DFT results

When Si on Hf's site next to W on Hf's site in monoclinic HfO2 (space group P21/c) (charge +1, C1 symmetry, atom: the defect's Si, with 4 O as neighbours) is calculated with r²SCAN, the single-atom spring constant k_max along the stiffest direction with all other atoms clamped is 41.2 eV/Å², the on-site IFC (intermediate axis, other atoms fixed) is 37.8 eV/Å² and the minimum principal value of the onsite force-constant tensor Φii (all other atoms clamped) is 27.2 eV/Å².